{"compound": "niobium vanadium nitride NbVN2", "space_group": "Imm2, orthorhombic", "system": "-1.2% uniaxial strain along [001]", "method": "HSE06", "density of states within about 0.2 eV of the Fermi level [states/eV per atom]": 0.042}
{"compound": "half-Heusler VNiSb", "system": "at 2.5 GPa", "method": "PBEsol+SOC", "density of states within about 0.2 eV of the Fermi level [states/eV per atom]": 1.016, "largest spin moment on one atom [μB]": 1.738, "largest orbital moment on one atom, in size [μB]": 0.028}
{"compound": "MoRuIrO6", "space_group": "P3m1", "method": "PBEsol", "density of states within about 0.2 eV of the Fermi level [states/eV per atom]": 0.291, "spin polarisation near the Fermi level [%]": -5.70, "shear modulus (Hill average) [GPa]": 97.55, "Young's modulus (Hill average) [GPa]": 264.5, "elastic constant C11 [GPa]": 436.1, "elastic constant C12 [GPa]": 268.2}
{"compound": "Mo-Rh compound Mo3Rh", "space_group": "Pm-3n, cubic", "method": "r2SCAN", "density of states within about 0.2 eV of the Fermi level [states/eV per atom]": 1.255, "shear modulus (Hill average) [GPa]": 104.3, "Young's modulus (Hill average) [GPa]": 278.2, "elastic constant C11 [GPa]": 510.3, "elastic constant C12 [GPa]": 164.2, "elastic constant C44 [GPa]": 73.34}